Calculated properties

Nb2MnFe2Al in Cmcm, No. 63 by r2SCAN meta-GGA -> mean nearest-neighbour (NN) distance of iron for a coordination number of 12 2.663 Å
Fe3RuZn12 in Amm2, No. 38 by DFT (PBEsol) (remark: not the ground state) -> mean nearest-neighbour (NN) distance of iron for a coordination number of 12 2.621 Å